{"compound": "Sr4SSe3", "space_group": "P2/c", "system": "neutral S vacancy, 32-atom cell, from the pure elements", "method": "BEEF-vdW", "remark": "doubtful: it includes the strain energy of another functional's geometry", "formation enthalpy [eV]": 5.03}
{"compound": "monoclinic Al₈As₇Sb", "space_group": "Cm, #8", "system": "neutral As-site vacancy (site 1 of 7), 48-atom simulation cell, with respect to the elemental phases", "method": "DFT-LDA", "remark": "doubtful: it includes the strain energy of another functional's geometry", "formation enthalpy [eV]": 4.02}
{"compound": "monoclinic Ag₂AlTe₃", "space_group": "Cc, #9", "system": "neutral Al-site vacancy, 36-atom simulation cell, with respect to the elemental phases", "method": "PET-OMAD-S (machine-learned potential)", "formation enthalpy [eV]": 2.45}
{"compound": "rhombohedral Al₇P₂As₃Sb₂", "space_group": "R3m, #160", "system": "neutral As-site vacancy (site 3 of 3), 56-atom simulation cell, with respect to the elemental phases", "method": "r2SCAN+D3(BJ)-ATM", "formation enthalpy [eV]": 4.50}
{"compound": "tetragonal La₂AgBi", "space_group": "P4/mmm, #123", "system": "neutral La-site vacancy, 32-atom simulation cell, with respect to the elemental phases", "method": "r2SCAN+SOC", "remark": "doubtful: it includes the strain energy of another functional's geometry", "formation enthalpy [eV]": 1.39}
{"compound": "trigonal Ti₂AgAl₃", "space_group": "P3m1, #156", "system": "neutral antisite Ti on the Ag sublattice, 24-atom simulation cell, with respect to the elemental phases", "method": "GGA-PBEsol", "formation enthalpy [eV]": -0.05}
{"compound": "UCu5", "space_group": "F-43m", "system": "neutral U vacancy, 24-atom cell, U-rich", "method": "GGA-PBEsol", "formation enthalpy [eV]": 0.76}
{"compound": "orthorhombic AuCu₃", "space_group": "Pmmm, #47", "system": "neutral Cu-site vacancy (next to 2 Au and 10 Cu), 32-atom supercell, Au-rich conditions", "method": "MACE-MPA-0 (machine-learned potential)", "formation enthalpy [eV]": 0.98}
{"compound": "tetragonal Sr₂Ag₄SbAs₃", "space_group": "P4̄m2, #115", "system": "neutral interstitial Sb, 30-atom simulation cell, with respect to the elemental phases", "method": "r2SCAN+SOC", "remark": "doubtful: it includes the strain energy of another functional's geometry", "formation enthalpy [eV]": 1.84}
{"compound": "monoclinic NbMo₃S₃Se₅", "space_group": "Cm, #8", "system": "neutral Se-site vacancy (site 5 of 5), 24-atom simulation cell, with respect to the elemental phases", "method": "DFT-LDA", "remark": "doubtful: it includes the strain energy of another functional's geometry", "formation enthalpy [eV]": 3.24}
{"compound": "tetragonal LuPd₂Si₂", "space_group": "I4/mmm, #139", "system": "neutral interstitial Pd, 25-atom simulation cell, with respect to the elemental phases", "method": "PET-OMAD-S (machine-learned potential)", "formation enthalpy [eV]": 1.06}
{"compound": "trigonal Ca₃Ag₃As₂Sb", "space_group": "P31m, #157", "system": "neutral antisite Ag on the As sublattice, 27-atom simulation cell, with respect to the elemental phases", "method": "HSE06 hybrid DFT", "remark": "doubtful: it includes the strain energy of another functional's geometry", "formation enthalpy [eV]": 3.25}
{"compound": "rhombohedral BeHg₆Te₇", "space_group": "R3, #146", "system": "neutral Te-site vacancy (site 2 of 3), 28-atom simulation cell, with respect to the elemental phases", "method": "SevenNet-0 (machine-learned potential)", "formation enthalpy [eV]": 1.64}
{"compound": "orthorhombic elemental phosphorus", "space_group": "Amm2, #38", "system": "neutral lattice vacancy (site 4 of 4), 24-atom simulation cell, with respect to the elemental phases", "method": "r2SCAN+rVV10", "formation enthalpy [eV]": 1.77}
{"compound": "monoclinic SrAg₄Ge₂", "space_group": "P2/m, #10", "system": "neutral Ge-site vacancy, 28-atom simulation cell, with respect to the elemental phases", "method": "r2SCAN+D3(BJ)", "remark": "doubtful: it includes the strain energy of another functional's geometry", "formation enthalpy [eV]": 1.16}
{"compound": "hexagonal TaW₃S₂Se₆", "space_group": "P6̄m2, #187", "system": "neutral interstitial S, 48-atom simulation cell, with respect to the elemental phases", "method": "rev-vdW-DF2", "remark": "doubtful: it includes the strain energy of another functional's geometry", "formation enthalpy [eV]": 1.71}
{"compound": "Ga7AlSb8", "space_group": "Pmm2", "system": "neutral Al-on-Ga antisite (site 2 of 5), 32-atom cell, from the pure elements", "method": "mBEEF", "remark": "doubtful: it includes the strain energy of another functional's geometry", "formation enthalpy [eV]": -0.17}
{"compound": "CaAgBi", "space_group": "Cmc21", "system": "neutral Ag vacancy, 24-atom cell, from the pure elements", "method": "PET-OMAD-S (machine-learned potential)", "formation enthalpy [eV]": 0.27}
{"compound": "trigonal YPdAs", "space_group": "P31m, #157", "system": "neutral Y-site vacancy, 27-atom simulation cell, with respect to the elemental phases", "method": "MACE-MPA-0 (machine-learned potential)", "formation enthalpy [eV]": 3.11}
{"compound": "Ti6Ta2Mo", "space_group": "P-3", "system": "neutral Ta vacancy, 27-atom cell, from the pure elements", "method": "r2SCAN+SOC", "formation enthalpy [eV]": 1.59}
{"compound": "La3PdIn11", "space_group": "P4/mmm", "system": "neutral In vacancy (site 3 of 4), 30-atom cell, from the pure elements", "method": "r2SCAN meta-GGA", "formation enthalpy [eV]": 1.05}
{"compound": "SnSSe", "space_group": "C2", "system": "neutral Se-on-S antisite, 36-atom cell, from the pure elements", "method": "MS0", "remark": "doubtful: it includes the strain energy of another functional's geometry", "formation enthalpy [eV]": 0.11}
{"compound": "orthorhombic Sr₂Rh₅Zn₅", "space_group": "Pmmm, #47", "system": "neutral B interstitial, 24-atom simulation cell, with respect to the elemental phases", "method": "r2SCAN meta-GGA", "formation enthalpy [eV]": 0.25}
{"compound": "SnGeSSe3", "space_group": "P3m1", "system": "neutral S-on-Sn antisite (next to 3 S and 3 Se), 36-atom cell, from the pure elements", "method": "r2SCAN+D3(BJ)", "formation enthalpy [eV]": 2.60}